formula  system  theory  remark  result
glassy Ge₁₄As₈Se₇₈  -  r2SCAN+rVV10  a learned potential made the glass; this method failed its lab check; its conductivities tend to be low  Allen–Feldman (AF) thermal conductivity at T = 300 K 0.129 W/m·K; thermal diffusivity a (T = 300 K) 0.102 mm²/s
glassy Al₄₀O₆₀  carbon-for-oxygen substitution (C_O), average over sites  HSE06 hybrid DFT  this method failed its lab check; a learned potential made the glass  (2+/+) defect level above the top of the valence band 2.78 eV; (2+/+) defect level below the bottom of the conduction band 2.68 eV; (+/0) defect level above the top of the valence band 2.91 eV; donor ionization energy (+/0) 2.55 eV; acceptor ionization energy (0/-) 3.06 eV; (0/-) defect level below the bottom of the conduction band 2.41 eV
amorphous Si36Ge8Se56  -  r2SCAN+rVV10  a learned potential made the glass  mass density 3.460 g/cc; Young's modulus E 22.019 GPa; CN_avg 2.860; average bond distance 2.334 Å; ΔE_form -0.283 eV/atom
glassy 52ZrO₂–33BaO–15HfO₂ (mol%)  -  r2SCAN+rVV10  a learned potential made the glass  vibrational specific heat (harmonic, T = 100 K) 0.169 J/(g K); vibrational specific heat (harmonic, T = 150 K) 0.242 J/(g K); vibrational specific heat (harmonic, T = 200 K) 0.296 J/(g K); vibrational specific heat (harmonic, T = 250 K) 0.335 J/(g K); vibrational specific heat (harmonic, T = 300 K) 0.362 J/(g K); vibrational specific heat (harmonic, T = 400 K) 0.396 J/(g K)
glassy Si₄₀N₄₀O₂₀  lead-for-silicon substitution (Pb_Si)  HSE06 hybrid DFT  this method missed its lab check in oxides; a learned potential made the glass; only 2 of 6 sites gave a value  σ of the vertical level E − E_V over sites, q = +1 → 0 1.32 eV
glassy 84.4SiO₂–15.6Y₂O₃ (mol%)  -  a learned potential  -  mass density 2.981 g/cc; number density (ρ_N) 69.147 atoms/nm³; mean cationic coordination number 4.610
amorphous As45S34Se21  -  r2SCAN+rVV10  a learned potential made the glass; this method failed its lab check; its conductivities tend to be low  Allen–Feldman (AF) thermal conductivity at T = 300 K 0.152 W/m·K; thermal diffusivity a (T = 300 K) 0.110 mm²/s
glassy 61Al₂O₃–39Nb₂O₅ (mol%)  -  r2SCAN meta-GGA  a learned potential made the glass  total dielectric constant (electronic + ionic) 13.415
glassy Fe₅₆B₂₇Ge₁₁C₆  -  r2SCAN meta-GGA  a learned potential made the glass; this method failed its lab check  κ_ph at 300 K 0.72 W/m·K
glassy Zr₀.₆₇Al₀.₃₃O₀.₇₅₂N₀.₇₂₂  -  r2SCAN+rVV10  a learned potential made the glass; this method failed its lab check; its conductivities tend to be low  Allen-Feldman thermal conductivity at 100 K 0.456 W/m·K; Allen-Feldman thermal conductivity at 150 K 0.654 W/m·K; Allen-Feldman thermal conductivity at 200 K 0.800 W/m·K; Allen-Feldman thermal conductivity at 250 K 0.907 W/m·K; Allen-Feldman thermal conductivity at 400 K 1.08 W/m·K; Allen-Feldman thermal conductivity at 500 K 1.14 W/m·K
glassy 81HfO₂–10SiO₂–9ZrO₂ (mol%)  -  r2SCAN+rVV10  a learned potential made the glass  ⟨Z*⟩ of Hf 4.99 e; ⟨Z*⟩ of O -2.43 e; ⟨Z*⟩ of Si 3.66 e; ⟨Z*⟩ of Zr 4.99 e
amorphous Zr57Al27Y16 oxynitride with 10% N  -  r2SCAN+rVV10  a learned potential made the glass  vibrational specific heat (harmonic, T = 100 K) 0.182 J/(g K); vibrational specific heat (harmonic, T = 150 K) 0.292 J/(g K); vibrational specific heat (harmonic, T = 200 K) 0.379 J/(g K); vibrational specific heat (harmonic, T = 250 K) 0.445 J/(g K); vibrational specific heat (harmonic, T = 300 K) 0.494 J/(g K); vibrational specific heat (harmonic, T = 400 K) 0.556 J/(g K)